1. gas-phase ion-pair formation e⁻ + SiCl(OMe)2 → Si(OMe)2⁺ + Cl⁻ + e⁻: ωB97M-V//ωB97X-D3(BJ) (remark: not checked against measurements) thermochemical threshold energy at 0 K 7.61 eV
2. wurtzite ZnO, N substitutional on O, charge +1, spin 1, about C1 symmetry, nucleus: O with 4 Zn at 1.96 to 1.99 Å, 3.12 Å from the atom with the most spin: DFT-HSE06 (remark: this charge is never the stable one) isotropic ¹⁷O hyperfine coupling a -3.49 MHz, axial ¹⁷O hyperfine coupling b (A∥ = a + 2b) -3.63 MHz, quadrupole coupling eQVzz/h of ¹⁷O -0.64 MHz, field-gradient asymmetry η 0.65, net spin on the atom (in its Voronoi cell) 0.038 electrons, net s spin on the atom (in its PAW sphere) 0.001 electrons
3. 3C-SiC, H-C pair (H(i)–C(Si)), ground-state configuration in each charge state: DFT-HSE06 (remark: not checked against measurements) relaxation volume (charge 0) -3.2 Å³, slope of the formation energy with tensile biaxial strain in the (001) plane (charge 0) 61 meV/%, slope of the formation energy with tensile strain under uniaxial stress along [110] (charge 0, minimum over orientations) -53 meV/%, slope of the formation energy with tensile strain under uniaxial stress along [110] (charge 0, maximum over orientations) 117 meV/%
4. O-precovered Ru(0001) (0.25 ML, hcp sites, 2×2), C atom (in C9H9O3Ru; bonded to 2 H and C, and to Ru of the surface) of the adsorbed product of the step Ru(dmbd)(CO)3 → C9H9O3Ru* + H* (Ru(dmbd)(CO)3 dissociates at a C-H bond of one of the diene's methyls; dmbd = 2,3-dimethylbutadiene), 0.99 nm⁻² coverage: RPBE ΔSCF on r2SCAN+rVV10 geometries (remark: its lab check passed, but had no case like this; the product may have lower forms) core-level C 1s binding energy (from the Fermi level, calibrated to one measured line) 283.18 eV
5. SiH2Cl adsorbed on the Si-precovered (2.6 nm⁻²), Ni/Si-terminated (111) surface of NiSi, 1.16 nm² surface supercell: rev-vdW-DF2 net Bader charge on the adsorbate 0.01 e, work function change on adsorption 0.01 eV, highest harmonic wavenumber of the adsorbate 2162 cm-1
6. splitting of adsorbed PH into hydrogen and phosphorus adatoms on the nickel-terminated (100) face of delta-phase Ni2Si (axes chosen so that b < a < c): harmonic transition-state theory on RPBE//rev-vdW-DF2 (remark: the surface itself rearranges) log10 of the backward rate constant in s⁻¹ (300 °C, per site at unit coverages) 8.1
7. interstitial hydrogen near the interfaces of a HfO2/SiO2 bilayer dielectric on Si(110), 0.1 Å into the amorphous SiO2 from interface 3, the second interface of SiO2 with HfO2, bonded to 1 O at charge +1, bonded to 2 Hf at charge -1, Fermi level at the VBM of Si, against H2 molecules: HISS (remark: one site in one model; not checked against measurements) formation energy (charge +1) -0.16 eV, formation energy (charge 0) 2.45 eV, formation energy (charge -1) 2.48 eV
8. 6-atom Au cluster on α-cristobalite SiO2(101) with 4.9 F per 100 Å², without surface reaction: rev-vdW-DF2 (remark: the same calculation in r2SCAN+rVV10 missed its lab check; the flat form isn't level) energy of the heaped or upright form less the flat-lying form 0.04 eV